We ran PBEsol on HSE06 geometries on Sb on Si's site next to interstitial N in diamond cubic Si (space group Fd-3m) (charge +1, spin 1/2, about Cs symmetry, nucleus: Si with 4 Si at 2.33 to 2.36 Å, 3.72 Å from the atom with the most spin, mean of 2 alike) (remark: sensitive to the k-mesh; the isotropic part lacks core polarization) and found that its Si-29 contact hyperfine constant is -16.1 MHz and its axial spin-dipolar term b of the ²⁹Si A-tensor (A∥ = a_iso + 2b) is -3.33 MHz.